Relaxed structures from a DFT study of Mn on Ga's site at the threading edge (a-type) dislocation in GaN (P63mc)

They can include metastable forms and reference structures, such as a clean host or a free molecule. Learned potentials proposed many of the starting structures, and made any amorphous part.

The defect in the dipole's cell (Ga339MnN340, net moment 4 μB), relaxed in r2SCAN:
680
Lattice="27.1075 0 -0.0001 1.6682 27.6389 -0.0003 0 0 10.3674" pbc="T T T"
Ga 19.463 0.195 -0.001
Ga 16.094 0.307 -0.001
Ga 19.633 11.171 -0.001
Ga 21.175 13.901 -0.001
Ga 18.161 14.05 0
Ga 19.714 16.735 0.006
Ga 16.774 17.047 -0.001
Ga 13.775 17.25 0
Ga 18.482 19.788 0.008
Ga 15.457 19.979 0.002
Ga 12.352 20.11 0
Ga 20.918 22.391 0.042
Ga 24.683 22.48 0.008
Ga 17.507 22.601 0.002
Ga 22.814 25.087 0.003
Ga 19.39 25.17 0.007
Ga 26.239 25.243 0.001
Ga 15.976 25.371 0.001
Ga 21.28 19.298 0.092
N 18.031 8.441 1.947
N 21.161 8.381 1.946
N 24.299 8.416 1.945
N 27.409 8.547 1.943
N 14.941 8.587 1.945
N 3.329 8.77 1.935
N 11.926 8.798 1.935
N 6.15 9.174 1.887
N 9.111 9.19 1.885
N 19.639 11.189 1.939
N 22.704 11.166 1.938
N 16.609 11.342 1.941
N 25.755 11.277 1.937
N 1.643 11.506 1.936
N 13.617 11.552 1.938
N 4.576 11.808 1.921
N 10.684 11.831 1.921
N 7.629 11.939 1.916
N 21.177 13.927 1.929
N 24.202 13.989 1.928
N 18.183 14.091 1.937
N 27.173 14.246 1.935
N 15.202 14.315 1.939
N 3.04 14.502 1.932
N 12.223 14.537 1.934
N 6.087 14.65 1.93
N 9.174 14.661 1.931
N 22.679 16.655 1.906
N 19.749 16.82 1.931
N 25.602 16.974 1.932
N 16.79 17.073 1.94
N 1.48 17.219 1.935
N 13.787 17.269 1.941
N 4.532 17.372 1.937
N 7.63 17.43 1.938
N 10.729 17.394 1.94
N 21.346 19.614 1.932
N 23.979 19.667 1.91
N 18.482 19.816 1.939
N 26.923 19.922 1.931
N 15.452 19.99 1.944
N 2.898 20.072 1.938
N 12.35 20.113 1.946
N 6.042 20.159 1.943
N 9.203 20.173 1.945
N 19.461 0.169 1.966
N 22.809 0.183 1.963
N 16.097 0.278 1.966
N 26.202 0.314 1.962
N 2.511 0.497 1.962
N 12.697 0.471 1.966
N 5.92 0.661 1.968
N 9.295 0.653 1.969
N 17.827 2.925 1.961
N 21.14 2.884 1.959
N 24.464 2.93 1.959
N 0.727 3.06 1.96
N 14.481 3.052 1.963
N 4.147 3.252 1.966
N 11.077 3.251 1.967
N 7.614 3.444 1.98
N 19.522 5.629 1.955
N 22.779 5.623 1.954
N 16.258 5.711 1.957
N 26.057 5.697 1.956
N 2.273 5.852 1.96
N 12.954 5.869 1.961
N 5.689 6.125 1.972
N 9.547 6.141 1.972
N 20.936 22.35 1.981
N 24.669 22.416 1.952
N 17.499 22.578 1.964
N 28.093 22.666 1.953
N 4.315 22.818 1.952
N 14.163 22.763 1.958
N 7.603 22.887 1.953
N 10.877 22.869 1.955
N 19.393 25.138 1.975
N 22.798 25.056 1.972
N 26.229 25.2 1.964
N 15.977 25.342 1.965
N 2.545 25.4 1.958
N 12.601 25.522 1.963
N 5.923 25.55 1.959
N 9.263 25.597 1.962
Mn 22.761 21.187 2.365
Ga 19.476 2.02 2.59
Ga 22.808 2.031 2.589
Ga 16.13 2.125 2.591
Ga 26.173 2.153 2.59
Ga 2.472 2.336 2.592
Ga 12.741 2.316 2.593
Ga 5.907 2.52 2.596
Ga 9.317 2.515 2.596
Ga 21.148 4.726 2.589
Ga 17.871 4.768 2.589
Ga 24.433 4.77 2.589
Ga 0.646 4.895 2.589
Ga 14.568 4.893 2.589
Ga 4.038 5.088 2.594
Ga 11.19 5.093 2.594
Ga 7.612 5.31 2.633
Ga 19.578 7.468 2.591
Ga 22.742 7.462 2.591
Ga 25.899 7.534 2.59
Ga 16.435 7.55 2.592
Ga 1.907 7.675 2.591
Ga 13.341 7.695 2.591
Ga 4.926 7.889 2.591
Ga 10.335 7.904 2.591
Ga 21.166 10.213 2.591
Ga 24.262 10.249 2.591
Ga 18.08 10.276 2.592
Ga 15.042 10.43 2.59
Ga 27.324 10.385 2.589
Ga 3.215 10.612 2.585
Ga 12.05 10.641 2.586
Ga 6.132 10.967 2.584
Ga 9.133 10.98 2.584
Ga 19.638 13.011 2.591
Ga 22.707 12.985 2.589
Ga 25.758 13.104 2.588
Ga 16.624 13.181 2.589
Ga 1.632 13.349 2.585
Ga 13.641 13.397 2.587
Ga 4.601 13.621 2.586
Ga 10.667 13.644 2.587
Ga 7.633 13.738 2.586
Ga 21.175 15.725 2.592
Ga 24.229 15.795 2.585
Ga 18.187 15.921 2.587
Ga 27.173 16.086 2.584
Ga 15.223 16.159 2.589
Ga 3.047 16.33 2.586
Ga 12.223 16.365 2.589
Ga 6.094 16.47 2.587
Ga 9.17 16.48 2.588
Ga 22.696 18.421 2.576
Ga 19.822 18.642 2.592
Ga 25.533 18.81 2.595
Ga 16.901 18.917 2.591
Ga 1.401 19.056 2.585
Ga 13.863 19.105 2.59
Ga 4.49 19.202 2.586
Ga 10.76 19.224 2.588
Ga 7.624 19.258 2.587
Ga 19.127 21.585 2.593
Ga 26.443 21.714 2.567
Ga 15.768 21.805 2.587
Ga 2.691 21.894 2.579
Ga 12.488 21.942 2.586
Ga 5.976 21.989 2.584
Ga 9.233 22.005 2.586
Ga 21.084 24.192 2.598
Ga 24.541 24.242 2.581
Ga 17.633 24.411 2.59
Ga 27.987 24.491 2.581
Ga 14.247 24.598 2.589
Ga 4.265 24.65 2.585
Ga 7.6 24.724 2.587
Ga 10.914 24.707 2.588
Ga 22.806 26.923 2.587
Ga 19.429 26.993 2.592
Ga 26.197 27.043 2.588
Ga 2.507 27.233 2.588
Ga 16.025 27.184 2.591
Ga 5.911 27.394 2.589
Ga 9.272 27.445 2.59
Ga 12.63 27.368 2.591
Ga 7.635 8.454 2.715
N 21.149 4.742 4.547
N 17.873 4.782 4.548
N 24.432 4.79 4.546
N 0.642 4.919 4.548
N 14.575 4.908 4.55
N 16.443 7.544 4.537
N 19.58 7.468 4.538
N 22.74 7.464 4.538
N 25.892 7.534 4.535
N 1.889 7.667 4.53
N 13.362 7.68 4.532
N 4.892 7.864 4.521
N 10.372 7.875 4.52
N 7.637 8.158 4.507
N 21.165 10.205 4.533
N 24.266 10.24 4.532
N 18.074 10.262 4.533
N 15.034 10.407 4.532
N 27.331 10.369 4.53
N 3.224 10.593 4.526
N 12.042 10.619 4.527
N 6.148 10.923 4.503
N 9.12 10.937 4.502
N 19.629 12.992 4.527
N 22.712 12.971 4.526
N 16.604 13.15 4.529
N 25.773 13.086 4.525
N 1.647 13.329 4.527
N 13.624 13.373 4.53
N 4.617 13.598 4.52
N 10.653 13.62 4.521
N 7.634 13.717 4.516
N 21.169 15.701 4.517
N 24.237 15.777 4.513
N 18.155 15.872 4.52
N 15.209 16.134 4.533
N 27.175 16.069 4.526
N 3.055 16.312 4.527
N 12.211 16.346 4.531
N 6.097 16.456 4.527
N 9.166 16.466 4.528
N 22.671 18.401 4.48
N 19.755 18.541 4.497
N 25.484 18.801 4.526
N 16.896 18.89 4.534
N 1.386 19.041 4.531
N 13.862 19.091 4.538
N 4.486 19.195 4.534
N 10.759 19.217 4.537
N 7.623 19.254 4.536
N 26.451 21.729 4.546
N 2.688 21.905 4.544
N 12.495 21.95 4.549
N 5.975 21.999 4.544
N 9.236 22.014 4.545
N 27.992 24.529 4.547
N 4.268 24.677 4.549
N 19.475 2.042 4.554
N 16.13 2.146 4.555
N 22.811 2.059 4.552
N 26.177 2.188 4.551
N 12.74 2.344 4.558
N 2.475 2.371 4.556
N 5.91 2.545 4.566
N 9.315 2.537 4.567
N 4.035 5.116 4.558
N 11.195 5.116 4.559
N 7.615 5.322 4.591
N 22.972 21.411 4.583
N 19.163 21.559 4.573
N 15.786 21.81 4.556
N 21.103 24.193 4.575
N 24.558 24.321 4.552
N 17.641 24.43 4.559
N 14.25 24.62 4.555
N 7.603 24.745 4.55
N 10.915 24.726 4.552
N 19.431 27.006 4.562
N 22.806 26.955 4.558
N 26.205 27.087 4.553
N 16.024 27.211 4.558
N 2.512 27.272 4.552
N 5.916 27.423 4.555
N 12.628 27.394 4.558
N 9.273 27.469 4.557
Ga 19.463 0.193 5.182
Ga 22.816 0.213 5.18
Ga 16.098 0.3 5.183
Ga 26.207 0.35 5.18
Ga 2.514 0.531 5.181
Ga 12.695 0.499 5.183
Ga 5.921 0.684 5.181
Ga 9.294 0.675 5.182
Ga 17.827 2.944 5.18
Ga 21.141 2.903 5.18
Ga 24.467 2.955 5.179
Ga 0.728 3.091 5.179
Ga 14.482 3.075 5.18
Ga 4.148 3.286 5.179
Ga 11.076 3.282 5.179
Ga 7.615 3.455 5.181
Ga 19.524 5.636 5.178
Ga 22.779 5.633 5.178
Ga 16.263 5.718 5.177
Ga 26.053 5.709 5.176
Ga 2.267 5.864 5.171
Ga 12.961 5.876 5.171
Ga 5.691 6.151 5.169
Ga 9.544 6.167 5.168
Ga 18.031 8.43 5.181
Ga 21.161 8.375 5.181
Ga 24.299 8.41 5.18
Ga 27.406 8.535 5.18
Ga 14.945 8.568 5.181
Ga 3.322 8.75 5.178
Ga 11.935 8.773 5.178
Ga 6.183 9.117 5.157
Ga 9.082 9.132 5.156
Ga 19.633 11.17 5.183
Ga 22.708 11.151 5.182
Ga 16.596 11.315 5.181
Ga 25.765 11.261 5.181
Ga 1.654 11.486 5.177
Ga 13.606 11.526 5.178
Ga 4.598 11.781 5.173
Ga 10.665 11.802 5.173
Ga 7.63 11.914 5.171
Ga 21.175 13.9 5.185
Ga 18.159 14.048 5.182
Ga 24.215 13.97 5.182
Ga 27.189 14.228 5.177
Ga 15.184 14.287 5.18
Ga 3.058 14.481 5.177
Ga 12.205 14.514 5.179
Ga 6.094 14.636 5.177
Ga 9.167 14.645 5.178
Ga 22.69 16.629 5.185
Ga 19.707 16.73 5.185
Ga 16.773 17.046 5.183
Ga 25.604 16.964 5.177
Ga 1.485 17.204 5.179
Ga 13.775 17.25 5.183
Ga 4.535 17.362 5.18
Ga 7.628 17.422 5.18
Ga 10.722 17.383 5.182
Ga 23.893 19.703 5.176
Ga 18.484 19.788 5.191
Ga 26.888 19.919 5.178
Ga 15.459 19.979 5.184
Ga 2.882 20.071 5.179
Ga 12.352 20.11 5.183
Ga 6.035 20.161 5.18
Ga 9.201 20.174 5.181
Ga 21.13 22.319 5.227
Ga 24.635 22.472 5.167
Ga 17.535 22.591 5.19
Ga 28.079 22.693 5.173
Ga 4.31 22.837 5.177
Ga 14.173 22.779 5.183
Ga 7.602 22.903 5.179
Ga 10.88 22.883 5.181
Ga 19.408 25.143 5.188
Ga 22.817 25.093 5.183
Ga 26.237 25.24 5.177
Ga 2.545 25.432 5.179
Ga 15.982 25.366 5.185
Ga 12.602 25.544 5.182
Ga 5.924 25.576 5.18
Ga 9.263 25.618 5.181
Ga 21.255 19.257 5.323
N 19.463 0.171 7.149
N 22.813 0.187 7.147
N 16.1 0.274 7.15
N 26.206 0.319 7.144
N 2.512 0.498 7.146
N 12.698 0.468 7.149
N 17.827 2.925 7.144
N 21.14 2.885 7.143
N 24.465 2.932 7.143
N 14.482 3.05 7.146
N 0.728 3.061 7.144
N 4.147 3.252 7.149
N 19.522 5.628 7.139
N 22.779 5.623 7.138
N 16.258 5.71 7.141
N 26.057 5.698 7.139
N 2.274 5.853 7.144
N 12.954 5.867 7.145
N 18.031 8.439 7.13
N 21.161 8.38 7.13
N 24.299 8.416 7.129
N 27.409 8.548 7.127
N 14.94 8.584 7.129
N 3.329 8.771 7.119
N 11.926 8.797 7.119
N 6.149 9.174 7.071
N 9.111 9.189 7.069
N 19.638 11.186 7.123
N 22.704 11.164 7.122
N 16.605 11.334 7.124
N 25.754 11.277 7.121
N 1.642 11.507 7.119
N 13.615 11.55 7.122
N 4.576 11.809 7.104
N 10.684 11.831 7.105
N 7.629 11.939 7.099
N 21.176 13.922 7.114
N 24.201 13.991 7.113
N 18.172 14.07 7.119
N 27.173 14.247 7.118
N 15.199 14.311 7.123
N 3.04 14.502 7.116
N 12.221 14.536 7.118
N 6.086 14.651 7.114
N 9.173 14.661 7.114
N 22.678 16.664 7.098
N 19.715 16.766 7.11
N 25.6 16.976 7.114
N 16.781 17.067 7.126
N 1.478 17.22 7.119
N 13.782 17.269 7.124
N 4.531 17.372 7.12
N 7.628 17.43 7.122
N 10.726 17.395 7.123
N 21.249 19.504 7.132
N 23.95 19.702 7.109
N 18.458 19.803 7.125
N 26.917 19.925 7.114
N 15.442 19.989 7.126
N 2.895 20.073 7.122
N 12.346 20.114 7.129
N 6.04 20.159 7.126
N 9.201 20.173 7.128
N 24.685 22.462 7.145
N 28.098 22.673 7.133
N 4.316 22.819 7.135
N 14.17 22.761 7.142
N 7.604 22.888 7.137
N 10.879 22.869 7.139
N 26.242 25.215 7.144
N 15.984 25.337 7.149
N 2.548 25.402 7.141
N 12.603 25.52 7.147
N 5.924 25.551 7.143
N 9.264 25.597 7.145
N 5.921 0.661 7.152
N 9.295 0.652 7.153
N 11.077 3.25 7.151
N 7.615 3.444 7.164
N 5.69 6.125 7.155
N 9.547 6.14 7.155
N 21.067 22.325 7.192
N 17.529 22.567 7.152
N 19.405 25.128 7.157
N 22.812 25.07 7.156
Ga 19.184 21.549 7.743
Ga 19.475 2.022 7.773
Ga 22.809 2.035 7.773
Ga 16.13 2.123 7.774
Ga 26.176 2.157 7.773
Ga 2.473 2.337 7.776
Ga 12.742 2.314 7.776
Ga 5.907 2.52 7.78
Ga 9.317 2.514 7.78
Ga 21.148 4.726 7.773
Ga 17.871 4.768 7.773
Ga 24.434 4.771 7.772
Ga 0.647 4.896 7.773
Ga 14.568 4.891 7.773
Ga 4.039 5.089 7.778
Ga 11.19 5.092 7.777
Ga 7.613 5.31 7.816
Ga 16.434 7.549 7.775
Ga 19.578 7.468 7.775
Ga 22.742 7.462 7.774
Ga 25.899 7.534 7.774
Ga 1.907 7.676 7.775
Ga 13.341 7.694 7.775
Ga 4.925 7.889 7.775
Ga 10.334 7.904 7.774
Ga 21.166 10.212 7.775
Ga 24.262 10.249 7.774
Ga 18.079 10.274 7.776
Ga 15.039 10.426 7.774
Ga 27.324 10.386 7.773
Ga 3.214 10.612 7.769
Ga 12.049 10.64 7.769
Ga 6.132 10.967 7.768
Ga 9.133 10.979 7.768
Ga 19.637 13.007 7.774
Ga 22.708 12.984 7.773
Ga 25.757 13.106 7.771
Ga 16.616 13.17 7.773
Ga 1.632 13.35 7.768
Ga 13.638 13.395 7.77
Ga 4.6 13.622 7.77
Ga 10.666 13.643 7.771
Ga 7.632 13.738 7.77
Ga 21.172 15.724 7.77
Ga 24.224 15.802 7.767
Ga 18.165 15.893 7.773
Ga 27.169 16.089 7.767
Ga 15.215 16.157 7.772
Ga 3.046 16.331 7.77
Ga 12.219 16.365 7.773
Ga 6.092 16.47 7.771
Ga 9.169 16.48 7.772
Ga 22.663 18.457 7.751
Ga 19.77 18.578 7.771
Ga 25.509 18.816 7.757
Ga 16.884 18.914 7.774
Ga 1.396 19.057 7.767
Ga 13.856 19.105 7.773
Ga 4.488 19.202 7.769
Ga 10.757 19.225 7.772
Ga 7.623 19.259 7.77
Ga 23.037 21.386 7.758
Ga 26.47 21.72 7.753
Ga 15.782 21.802 7.763
Ga 2.694 21.895 7.762
Ga 12.491 21.942 7.769
Ga 5.977 21.989 7.767
Ga 9.234 22.005 7.769
Ga 21.099 24.189 7.763
Ga 24.566 24.291 7.767
Ga 17.644 24.402 7.77
Ga 27.993 24.498 7.767
Ga 14.25 24.597 7.771
Ga 4.266 24.651 7.769
Ga 7.601 24.725 7.771
Ga 10.915 24.707 7.772
Ga 22.807 26.931 7.773
Ga 19.432 26.988 7.771
Ga 26.204 27.054 7.771
Ga 2.509 27.236 7.772
Ga 16.028 27.181 7.774
Ga 5.912 27.394 7.773
Ga 9.273 27.445 7.774
Ga 12.631 27.367 7.774
Ga 7.634 8.454 7.898
N 19.475 2.043 9.738
N 22.81 2.059 9.736
N 16.128 2.15 9.738
N 26.177 2.188 9.735
N 12.739 2.345 9.742
N 2.475 2.371 9.739
N 5.91 2.545 9.75
N 21.149 4.742 9.731
N 17.874 4.783 9.732
N 24.432 4.79 9.73
N 0.642 4.919 9.732
N 14.575 4.91 9.733
N 4.035 5.116 9.741
N 11.195 5.116 9.742
N 16.443 7.545 9.72
N 19.58 7.469 9.722
N 22.74 7.465 9.722
N 25.892 7.534 9.719
N 1.889 7.667 9.714
N 13.362 7.681 9.715
N 4.892 7.864 9.704
N 10.372 7.876 9.704
N 7.637 8.158 9.691
N 21.165 10.205 9.717
N 24.266 10.239 9.715
N 18.074 10.262 9.717
N 15.035 10.408 9.716
N 27.332 10.368 9.713
N 3.225 10.592 9.709
N 12.043 10.619 9.71
N 6.149 10.923 9.687
N 9.12 10.937 9.686
N 19.629 12.993 9.711
N 22.712 12.971 9.71
N 25.774 13.085 9.708
N 16.605 13.151 9.714
N 1.65 13.326 9.71
N 13.625 13.373 9.714
N 4.618 13.597 9.703
N 10.653 13.62 9.705
N 7.634 13.717 9.7
N 21.169 15.703 9.699
N 24.242 15.775 9.697
N 18.159 15.876 9.711
N 15.21 16.135 9.716
N 27.183 16.063 9.709
N 3.059 16.31 9.711
N 12.212 16.346 9.714
N 6.099 16.456 9.71
N 9.167 16.466 9.711
N 22.687 18.402 9.666
N 19.762 18.549 9.701
N 25.518 18.783 9.697
N 16.897 18.893 9.719
N 1.398 19.038 9.713
N 13.862 19.091 9.722
N 4.491 19.194 9.717
N 10.759 19.217 9.721
N 7.625 19.254 9.719
N 19.15 21.568 9.736
N 26.474 21.725 9.726
N 15.782 21.809 9.735
N 2.694 21.905 9.727
N 12.494 21.949 9.732
N 5.977 21.999 9.728
N 9.236 22.014 9.729
N 21.082 24.217 9.748
N 24.562 24.324 9.739
N 17.636 24.435 9.742
N 27.994 24.529 9.732
N 14.248 24.621 9.738
N 4.269 24.678 9.733
N 7.603 24.745 9.734
N 10.915 24.726 9.735
N 19.426 27.019 9.742
N 22.804 26.952 9.744
N 26.206 27.088 9.737
N 16.023 27.214 9.74
N 2.513 27.272 9.736
N 5.916 27.424 9.739
N 12.627 27.395 9.741
N 9.273 27.469 9.741
N 9.315 2.538 9.75
N 7.615 5.322 9.775
N 23.058 21.393 9.75
Ga 6.183 9.117 10.341
Ga 9.082 9.132 10.34
Ga 23.946 19.669 10.34
Ga 22.815 0.212 10.364
Ga 26.208 0.351 10.365
Ga 2.514 0.532 10.365
Ga 12.693 0.502 10.366
Ga 5.921 0.684 10.365
Ga 9.294 0.675 10.366
Ga 17.827 2.945 10.364
Ga 21.142 2.904 10.364
Ga 24.467 2.954 10.363
Ga 0.728 3.091 10.363
Ga 14.481 3.077 10.363
Ga 4.148 3.286 10.363
Ga 11.076 3.283 10.363
Ga 7.614 3.455 10.365
Ga 19.524 5.637 10.362
Ga 22.779 5.633 10.362
Ga 16.263 5.718 10.36
Ga 26.053 5.709 10.36
Ga 2.267 5.864 10.355
Ga 12.961 5.876 10.355
Ga 5.691 6.15 10.352
Ga 9.544 6.167 10.352
Ga 18.032 8.431 10.365
Ga 21.161 8.375 10.365
Ga 24.299 8.41 10.364
Ga 27.406 8.535 10.363
Ga 14.945 8.568 10.365
Ga 3.322 8.749 10.362
Ga 11.935 8.774 10.362
Ga 22.708 11.151 10.366
Ga 16.596 11.316 10.366
Ga 25.766 11.26 10.364
Ga 1.655 11.485 10.36
Ga 13.606 11.527 10.362
Ga 4.598 11.78 10.356
Ga 10.665 11.802 10.357
Ga 7.63 11.914 10.355
Ga 24.217 13.968 10.364
Ga 27.192 14.224 10.36
Ga 15.184 14.288 10.364
Ga 3.059 14.48 10.361
Ga 12.206 14.514 10.363
Ga 6.095 14.635 10.361
Ga 9.167 14.645 10.361
Ga 22.692 16.627 10.357
Ga 25.615 16.955 10.36
Ga 1.489 17.202 10.362
Ga 4.537 17.362 10.363
Ga 7.629 17.422 10.364
Ga 10.722 17.383 10.366
Ga 26.905 19.914 10.361
Ga 2.889 20.071 10.362
Ga 6.038 20.161 10.364
Ga 9.202 20.174 10.365
Ga 28.09 22.694 10.362
Ga 4.313 22.838 10.362
Ga 14.168 22.78 10.365
Ga 7.603 22.903 10.363
Ga 10.879 22.883 10.364
Ga 2.546 25.433 10.364
Ga 12.6 25.545 10.366
Ga 5.924 25.576 10.364
Ga 9.263 25.618 10.365
